Compound; Space group; Case; Functional; Result
triclinic ordered Sn0.3125Ge0.3125Si0.375; P1; -; r2SCAN; "lattice parameter a 4.126 angstrom; cell parameter along the b axis 7.220 angstrom; cell length c 14.16 angstrom"
Rh3Pt; Pm-3m; Ag substituting for Rh, 1 in 24; r2SCAN; "lattice parameter a 3.844 angstrom; mean distance between the dopant and its 12 nearest neighbours 2.757 angstrom; volume change per atom 0.704 %"
trigonal Bi4GeTe7; P-3m1; phosphorus substitutional on tellurium (P_Te) (site 3 of 4), 1 out of 21; r²SCAN+rVV10; "lattice parameter a 4.332 angstrom; cell length c 24.04 angstrom; mean distance between the dopant and its 3 nearest neighbours 2.722 angstrom; volume change per atom -2.241 %"
monoclinic Al2NbO8Ta; Cm; nitrogen substitutional on oxygen (N_O) (site 8 of 8), 4.17% N-doped; HSE06; "lattice parameter a 12.08 angstrom; cell parameter along the b axis 3.783 angstrom; cell length c 6.479 angstrom; mean distance between the dopant and its 4 nearest neighbours 2.062 angstrom; volume change per atom 0.493 %"